Compound & Space group & System & Functional & Remark & Result & experimental value \\
\hline
PbSnS2 & - & (10-10) surface slab, thickness ≈ 8 Å, indexed as {211} in the underlying cubic cell, Zn substituted for the outermost Pb & N12-SX & - & E_vac − E_CBM 3.84 eV & - \\
(001)-oriented CaNi4Si2 surface & P42/mnm, No. 136 & 9.0 Å thick & PBEsol & - & work function 4.05 eV & - \\
TaN & I41md & neutral N vacancy, 36-atom cell & mBEEF & doubtful: the moment doesn't fit the electron count, so bands are partly filled on this k-mesh & calculated E_gap (HOMO-LUMO) 0.000 eV & - \\
Cu2HgSiS2Se2 & Fmm2 & (110) surface, 11.1 Å film & HSE06 & - & VBM depth below vacuum 6.12 eV & - \\
TlFeS2 & C2/m & (100) surface, 15.1 Å film & PBEsol & not the ground state; doubtful & electronic density of states near the Fermi level (within about 0.2 eV) 0.630 states/eV per atom & - \\
zircon-type LuVO4 & I41/amd & In substituting for V, 1 in 6 & PBEsol & doubtful: the cell isn't fully relaxed & calculated largest spacing between adjacent energy levels near the Fermi level 2.729 eV; calculated E_gap (HOMO-LUMO) 0.000 eV & undoped LuVO4 (I41/amd): band gap 3.8 eV (single crystal) \\
Ba3PbCu4Te8 & I4mm, No. 107 & - & r²SCAN & - & atomic volume 30.7 Å³ per atom & - \\
ZrCu4Al & F-43m, No. 216 & Cd(Al) center, 25% Cd-doped & LDA & - & electronic density of states near the Fermi level (within about 0.4 eV) 0.483 states/eV per atom & - \\